First-principles data

MgNiO2 [P4/mmm], temperature: 300 | Boltzmann equation in r2SCAN+U (remark: without scattering by spins) | lattice thermal conductivity in its worst direction at 300 K by the Boltzmann equation in r2SCAN+U 42.66 W/(m K) | ratio of the best direction's lattice thermal conductivity to the worst's at 300 K by the Boltzmann equation in r2SCAN+U 1.10